DFT results

Crystal & Symmetry & System & Method & Remark & Relative total energy (R3m phase taken as zero) [meV/atom] \\
\hline
6H-SiC & P63mc & - & DFT-PBE & - & -0.01 \\
wurtzite ZnS & P63mc & started as wurtzite & DFT-r2SCAN & doubtful: it includes the strain energy of another functional's geometry & 1.39 \\